Task: estimate the LDA result for a 2D sheet of Mo₂SeS₃.
Answer: cell length a 3.149 Å, unit cell dimension b 5.449 Å, nearest-neighbor distance averaged over all atoms 2.396 Å and thickness t measured between outermost atomic centres 3.258 Å

Q: What does PBE+D3(BJ) give for hexagonal FeTaS₄ (iron tantalum sulfide) in P-6m2 ((0001) biaxial strain, ε = +1.5%)?
A: The cell length a is 3.281 Å, the length of lattice vector c is 11.37 Å, the density ρ is 5.721 g/cm^3, the nearest-neighbor distance averaged over all atoms is 2.376 Å, the minimum first-shell distance around Ta is 2.462 Å and the largest Ta–ligand distance in the first coordination shell is 2.462 Å.